| Formula | System | Functional | Remark | Hole effective mass (harmonic mean over directions) [m0] |
|---|---|---|---|---|
| MoSSe | 2D sheet, uniaxial strain of -0.75% in the sheet plane, transverse to the shortest primitive vector | PBE | doubtful | 0.668 |